Relaxed structures from a DFT study of Au on Si's site next to interstitial Li in Si (Fd-3m)

They can include metastable forms and reference structures, such as a clean host or a free molecule. Learned potentials proposed many of the starting structures, and made any amorphous part.

A periodic cell (AuLiSi255, charge -1, net moment 1 μB), relaxed in r2SCAN:
257
Lattice="-10.8885 10.8885 10.8885 10.8885 -10.8885 10.8885 10.8885 10.8885 -10.8885" pbc="T T T"
Si 8.159 10.841 -8.161
Si 10.849 8.134 -8.13
Si 9.528 6.77 -6.769
Si 14.966 6.808 -6.807
Si 6.786 9.527 -6.786
Si 12.242 9.528 -6.825
Si 9.534 12.231 -6.835
Si 6.81 14.962 -6.811
Si 10.889 10.885 -5.453
Si 8.179 13.595 -5.462
Si 5.444 5.444 -5.444
Si 10.884 5.419 -5.418
Si 16.327 5.446 -5.447
Si 8.161 8.16 -5.441
Si 5.429 10.884 -5.43
Si 5.447 16.326 -5.447
Si 4.084 4.083 -4.084
Si 9.529 4.065 -4.065
Si 14.967 4.084 -4.083
Si 6.804 6.804 -4.078
Si 12.248 6.806 -4.085
Si 4.072 9.529 -4.072
Si 9.526 9.527 -4.089
Si 6.806 12.25 -4.09
Si 4.08 14.976 -4.08
Si 5.448 2.724 -2.724
Si 10.89 2.71 -2.711
Si 2.721 5.44 -2.721
Si 8.168 5.442 -2.72
Si 13.607 5.447 -2.723
Si 5.441 8.166 -2.72
Si 10.887 8.167 -2.726
Si 2.714 10.889 -2.714
Si 8.165 10.888 -2.727
Si 5.446 13.611 -2.726
Si 2.718 16.34 -2.718
Si 4.092 1.371 -1.355
Si 9.527 1.355 -1.356
Si 14.976 1.359 -1.359
Si 1.358 4.085 -1.359
Si 6.81 4.085 -1.358
Si 12.251 4.082 -1.359
Si 17.689 4.079 -1.356
Si 4.082 6.807 -1.359
Si 9.53 6.807 -1.361
Si 14.967 6.807 -1.36
Si 1.356 9.526 -1.356
Si 6.806 9.529 -1.362
Si 4.082 12.251 -1.362
Si 1.357 14.978 -1.357
Si 6.804 14.97 -1.361
Si 4.073 17.698 -1.348
Si 5.441 -0.004 0.008
Si 10.89 0 0.001
Si 8.168 2.72 0.003
Si 13.614 2.721 0
Si 19.07 2.7 -0.037
Si -0.007 5.436 0.006
Si 10.89 5.444 0
Si 16.327 5.446 -0.004
Si 5.477 5.477 -0.001
Si 2.719 8.165 0.002
Si 8.178 8.179 -0.001
Si -0.003 10.888 0.002
Si 5.443 10.889 -0.001
Si 2.72 13.613 -0.002
Si 8.166 13.609 -0.001
Si -0.004 16.341 0.004
Au 21.679 -0.005 0.096
Si 2.791 2.783 0.083
Si 4.076 -1.356 1.374
Si 9.525 -1.355 1.355
Si 14.976 -1.362 1.362
Si 1.432 1.347 1.369
Si 17.722 1.343 1.353
Si 6.804 1.363 1.364
Si 12.252 1.361 1.363
Si -1.353 4.047 1.351
Si 4.146 4.146 1.391
Si 9.529 4.083 1.362
Si 14.979 4.077 1.362
Si 1.36 6.801 1.362
Si 6.827 6.826 1.364
Si 12.251 6.804 1.363
Si -1.361 9.524 1.36
Si 4.081 9.527 1.36
Si 9.533 9.533 1.363
Si 6.804 12.25 1.361
Si 1.355 12.252 1.357
Si -1.364 14.976 1.364
Si 4.077 14.975 1.36
Si 1.346 17.707 1.373
Si -1.406 20.321 1.405
Si 5.443 -2.72 2.722
Si 10.89 -2.71 2.71
Si 16.329 -2.729 2.728
Si 2.752 0.025 2.749
Si 8.165 0 2.723
Si 13.615 0 2.723
Si 0.036 2.696 2.702
Si 5.455 2.722 2.739
Si 10.89 2.721 2.723
Si 16.349 2.707 2.71
Si -2.711 5.423 2.711
Si 8.172 5.447 2.725
Si 13.613 5.438 2.72
Si 2.72 5.451 2.737
Si -0.002 8.161 2.723
Si 5.446 8.17 2.723
Si 10.89 8.166 2.724
Si -2.718 10.888 2.718
Si 2.711 10.888 2.713
Si 8.165 10.889 2.723
Si -0.002 13.613 2.721
Si 5.436 13.611 2.716
Si -2.729 16.331 2.729
Si 2.714 16.339 2.718
Si 9.524 -4.062 4.061
Si 14.966 -4.085 4.085
Si 6.804 -1.359 4.086
Si 12.25 -1.359 4.083
Si 4.109 1.356 4.115
Si 9.527 1.362 4.085
Si 14.978 1.362 4.082
Si 1.355 4.076 4.084
Si 6.814 4.087 4.091
Si 12.249 4.083 4.085
Si -1.362 6.793 4.079
Si 4.085 6.811 4.09
Si 9.528 6.807 4.087
Si 14.972 6.8 4.083
Si -4.074 9.522 4.074
Si 1.359 9.525 4.083
Si 6.802 9.529 4.085
Si -1.36 12.249 4.083
Si 4.066 12.249 4.068
Si -4.085 14.966 4.085
Si 1.358 14.973 4.085
Si 6.797 14.975 4.074
Si 10.889 -5.412 5.411
Si 2.713 -2.714 5.435
Si 8.166 -2.719 5.443
Si 13.608 -2.722 5.448
Si 10.889 0 5.445
Si 2.726 2.723 5.447
Si 13.614 2.722 5.443
Si 0.004 5.444 5.447
Si 10.89 5.445 5.447
Si -2.72 8.16 5.441
Si 8.167 8.169 5.447
Si 13.602 8.157 5.443
Si -5.429 10.891 5.429
Si 0 10.887 5.444
Si 5.42 10.891 5.423
Si 10.88 10.884 5.449
Si -2.721 13.608 5.447
Si 2.718 13.611 5.441
Si 8.148 13.61 5.433
Si 5.465 0.003 5.467
Si 8.172 2.723 5.452
Si 5.446 5.447 5.45
Si 2.722 8.17 5.45
Si 9.497 -6.742 6.742
Si 6.798 -4.077 6.803
Si 12.247 -4.082 6.806
Si 4.08 -1.361 6.803
Si 9.528 -1.361 6.807
Si 1.358 1.359 6.8
Si 6.82 1.36 6.822
Si 12.25 1.363 6.806
Si -1.363 4.076 6.797
Si 4.083 4.083 6.809
Si 9.528 4.087 6.811
Si -4.083 6.8 6.805
Si 1.359 6.806 6.808
Si 6.807 6.808 6.811
Si 12.236 6.812 6.818
Si -6.772 9.505 6.772
Si -1.361 9.523 6.804
Si 4.085 9.527 6.808
Si 9.515 9.534 6.815
Si -4.08 12.247 6.806
Si 1.362 12.247 6.807
Si 6.773 12.245 6.779
Si -8.135 10.836 8.136
Si 8.139 10.916 8.138
Si 8.151 -5.437 8.168
Si 5.437 -2.719 8.166
Si 10.886 -2.724 8.169
Si 2.72 0.001 8.163
Si 8.175 -0.001 8.177
Si -0.001 2.721 8.162
Si 5.447 2.722 8.17
Si 10.89 2.725 8.169
Si -2.72 5.438 8.163
Si 2.723 5.447 8.169
Si 8.171 5.451 8.175
Si -5.443 8.157 8.174
Si 0.001 8.167 8.169
Si 5.453 8.175 8.176
Si 10.885 8.189 8.188
Si -2.721 10.884 8.167
Si 2.724 10.889 8.168
Si 5.44 13.612 8.162
Si 9.526 -4.088 9.528
Si 1.359 -1.36 9.525
Si 6.805 -1.364 9.529
Si -1.363 1.361 9.524
Si 4.082 1.359 9.526
Si 9.531 1.363 9.533
Si 1.359 4.081 9.525
Si 6.803 4.085 9.53
Si -1.363 6.804 9.525
Si 4.085 6.805 9.528
Si 9.516 6.819 9.543
Si -4.085 9.529 9.529
Si 1.363 9.528 9.529
Si 6.824 9.529 9.534
Si 9.516 12.24 9.459
Li 12.207 -9.511 9.567
Si -9.544 9.544 9.551
Si 2.718 -2.72 10.888
Si 8.165 -2.727 10.89
Si -0.002 0 10.886
Si 5.444 -0.001 10.889
Si 2.71 2.71 10.887
Si 8.166 2.725 10.89
Si -5.446 5.444 10.887
Si -0.001 5.444 10.887
Si 5.418 5.419 10.893
Si 8.129 8.134 10.927
Si -8.183 8.185 10.892
Si -2.724 8.166 10.887
Si 2.725 8.167 10.889
Si 5.452 10.885 10.888
Si 6.808 -4.095 12.25
Si 4.084 -1.365 12.249
Si 1.355 1.355 12.25
Si 6.805 1.36 12.248
Si -1.362 4.083 12.248
Si 4.064 4.065 12.248
Si -4.086 6.806 12.248
Si 1.361 6.806 12.247
Si 6.768 6.77 12.249
Si 5.447 -2.729 13.609
Si 2.721 -0.004 13.61
Si -0.003 2.72 13.609
Si 5.441 2.719 13.61
Si -2.724 5.447 13.605
Si 2.719 5.442 13.609
Si 1.359 -1.359 14.974
Si -1.364 1.363 14.973
Si 4.082 1.359 14.968
Si 1.358 4.084 14.967
Si 2.723 2.724 16.33
Si 1.353 1.371 17.686
Si -0.085 2.784 18.986
